DFT results

When tetragonal TaAu3 (P4/mmm, tetragonal) is calculated with DFT-r2SCAN, the shear modulus is 42 GPa and the Young's modulus is 116 GPa.
When monoclinic Rh4Si3As (Pm, monoclinic) is calculated with DFT-r2SCAN, the shear modulus is 98 GPa and the Young's modulus is 251 GPa.
When orthorhombic Y7In3N2 (Cmmm, orthorhombic) is calculated with DFT-r2SCAN, the shear modulus is 52 GPa and the Young's modulus is 127 GPa.
When rhombohedral Al2(CN2)3 (R-3c, rhombohedral) is calculated with DFT-r2SCAN, the shear modulus is 58 GPa and the Young's modulus is 149 GPa.
We ran DFT-r2SCAN on tetragonal GeSi3 (P-4m2, tetragonal) and found that its shear modulus is 66 GPa and its Young's modulus is 160 GPa.
When tetragonal HfTiN2 (P4/mmm, tetragonal) is calculated with DFT-r2SCAN, the shear modulus is 181 GPa and the Young's modulus is 448 GPa.
When ilmenite cobalt metatitanate is calculated with DFT-r2SCAN, the shear modulus is 75 GPa and the Young's modulus is 201 GPa.
We ran DFT-r2SCAN on monoclinic Mg3Nb2O8 (C2/m, monoclinic) and found that its shear modulus is 57 GPa and its Young's modulus is 147 GPa.
We ran DFT-r2SCAN on CuBeGaSe3 (Cm) and found that its shear modulus is 38 GPa and its Young's modulus is 97 GPa.
When monoclinic MnCo3B4 (Pm, monoclinic) is calculated with DFT-r2SCAN, the shear modulus is 142 GPa and the Young's modulus is 363 GPa.
When cubic Cd3BeS4 (P-43m, cubic) is calculated with DFT-r2SCAN, the shear modulus is 24 GPa and the Young's modulus is 65 GPa.
When orthorhombic SmMnAlO5 (Pbam, orthorhombic) is calculated with r²SCAN+U, the shear modulus is 103 GPa and the Young's modulus is 262 GPa.
We ran DFT-r2SCAN on trigonal CaMg5P4 (P-3m1, trigonal) and found that its shear modulus is 37 GPa and its Young's modulus is 92 GPa.
We ran DFT-r2SCAN on monoclinic Zn2SnSiN4 (Pc, monoclinic) and found that its shear modulus is 92 GPa and its Young's modulus is 236 GPa.
When tetragonal CaCo2Si2 (I4/mmm, tetragonal) is calculated with DFT-r2SCAN, the shear modulus is 90 GPa and the Young's modulus is 217 GPa.
When FeB-type hafnium monoboride (Pnma, orthorhombic) is calculated with DFT-r2SCAN, the shear modulus is 175 GPa and the Young's modulus is 407 GPa.
When hexagonal Er3Pd2CuIn3 (P-62m, hexagonal) is calculated with r²SCAN+rVV10, the shear modulus is 46 GPa and the Young's modulus is 119 GPa.
When cubic Ga7AlSb8 (F-43m, cubic) is calculated with DFT-r2SCAN, the shear modulus is 34 GPa and the Young's modulus is 85 GPa.
When orthorhombic SrLaZn10 (Pmmm, orthorhombic) is calculated with DFT-r2SCAN, the shear modulus is 40 GPa and the Young's modulus is 102 GPa.
When GaSe2 (P-1) is calculated with r²SCAN+D4, the shear modulus is 13 GPa and the Young's modulus is 33 GPa.
When monoclinic Pb3(BO3)2 (C2/m, monoclinic) is calculated with DFT-r2SCAN, the shear modulus is 16 GPa and the Young's modulus is 42 GPa.
We ran DFT-r2SCAN on rhombohedral Ca3Nb4O12F2 (R-3m, rhombohedral) and found that its shear modulus is 90 GPa and its Young's modulus is 221 GPa.
We ran DFT-r2SCAN on AgTe3 (Im-3m) and found that its shear modulus is 23 GPa and its Young's modulus is 62 GPa.
We ran DFT-PBEsol on Nb3AlC2 (P63/mmc) and found that its shear modulus is 148 GPa and its Young's modulus is 361 GPa.